Sc2Mg2Ru in #139
functional: r2SCAN+rVV10
B0: 66 GPa

Fe8Co2Ge in C2/m
functional: r²SCAN
elastic shear modulus: 76 GPa
elastic modulus (E): 198 GPa

NaTaTe2 in #194
functional: HSE06
calculated bandgap: 0.7 eV

CaAs2O6(2-1-12) in #162
functional: r2SCAN+rVV10
surface formation energy: 1.1 J/m2

BaSiAs2 in I-42d
functional: HSE06
mean atomic volume: 27 Å^3/atom

Tl2MgO4 in Fd-3m, (110) surface
functional: r²SCAN
surface formation energy: 0.9 J/m2

Li3VO4 in P-43m
functional: r2SCAN+U, Reuss's bound at 300 K
B_Reuss at 300 K at the r2SCAN+U level: 66.1 GPa

ScNiCu2 in #59
functional: r2SCAN, from the Fermi surface
direction-averaged plasma frequency: 4.53 eV

LaNbO3(210) in #62
functional: r²SCAN
electron work function: 2.9 eV

ScHf2Ge3 in #62
functional: r²SCAN
calculated bandgap: 0.0 eV

Nb6AgBi in #63
functional: r2SCAN, from the elastic constants
polycrystalline longitudinal sound velocity: 4.01 km/s
S-wave velocity VS of the polycrystalline aggregate: 1.67 km/s
Debye characteristic temperature from elastic data: 195 K

NaAg2Al3F12 in Cmcm
functional: derived from HSE06, and from the study of self-trapping (r2SCAN, with the carrier's self-interaction removed), with any spin-orbit correction
calculated bandgap with any SOC correction, minus the depth of the hole polaron level: 1.44 eV

LiB6C in #64
functional: r²SCAN
mean atomic volume: 7 Å^3/atom

Co2SiP in P21/c
functional: r²SCAN
calculated density: 6.50 g/cm^3
ΔE vs. competing phases: -12 meV/atom
cohesive energy Ec: 4.89 eV atom⁻¹
DOS at EF: 0.17 per eV per atom

Ti6Ru6OsAl(53-3) in #12
functional: r²SCAN
electron work function: 3.9 eV

MgSi2O5 in #46
functional: r²SCAN
net magnetization: 0.0 μB per atom

PbCl2-type BaCl2
functional: r²SCAN
elastic shear modulus: 13 GPa
elastic modulus (E): 34 GPa

GeSeS in #14
functional: r2SCAN+rVV10
B0: 14 GPa

GeAs2O7 in Pnn2
functional: r2SCAN+rVV10
elastic shear modulus: 49 GPa
elastic modulus (E): 123 GPa

Li7Ag5Sc4Sn4O20 in #12
functional: HSE06
calculated bandgap: 3.3 eV

Hf4TiN5 in I4/m
functional: r²SCAN
calculated density: 12.27 g/cm^3
ΔE vs. competing phases: 37 meV/atom
cohesive energy Ec: 7.29 eV atom⁻¹
DOS at EF: 0.30 per eV per atom

Y7Th2C3N3F6 in #156
functional: r²SCAN
B0: 134 GPa

Ti2V4C5 in #10
functional: r²SCAN
calculated density: 5.43 g/cm^3
ΔE vs. competing phases: 52 meV/atom
cohesive energy Ec: 6.73 eV atom⁻¹
DOS at EF: 0.47 per eV per atom

NiPd3Be4 in P4/mmm, (111) surface, no spin
functional: r²SCAN
surface formation energy: 2.0 J/m2